Crystal & Case & Theory & Remark & Quadrupole coupling C_Q of ¹⁷O [MHz] & Field-gradient asymmetry η \\
\hline
amorphous InGaZnO4 (cooled at 270 K/ps) & O atom (bonded to 2 In and 1 Ga; 3.09 Å from the defect) at an O vacancy holding one H (charge -1; as H on metal; the missing O was bonded to 2 In and 2 Zn; nearest metals Zn at 1.8 Å, In at 2.1 Å, Zn at 2.1 Å, In at 2.4 Å and Ga at 3.3 Å) & DFT (r2SCAN) & such values missed their lab check; a learned potential made the glass; it may ionize in a larger cell; metals trap two of the electrons, and in HSE06 such forms are almost never as stable as charge +1 & 4.78 & 0.33 \\